DFT results

crystal; system; method; smallest adsorbate–inhibitor H–H separation [Å]; Δz of the precursor's Ru from the undisturbed layer's top heavy atom, positive above it [Å]; net Bader charge of the adsorbed molecule [e]
pristine Ru(0001); "bis(ethylcyclopentadienyl)ruthenium adsorbed on a full inhibitor layer of 2,2,6,6-tetramethyl-3,5-heptanedione (enol) (bound by Hthd → C11H19O2* + ½ H2; 1.9 per nm²), 1.57 nm² cell"; r2SCAN+rVV10; 2.22; 3.1; 0.00